## orthorhombic MgSiN2 (Pna2_1, orthorhombic), Sb atom occupying a Mg lattice site, 6.25% Sb-doped
PBEsol results
remark: doubtful: the cell isn't fully relaxed
net magnetic moment of the simulation cell (spin only): 1 μB
largest local spin magnetic moment μ_spin: 0.187 μB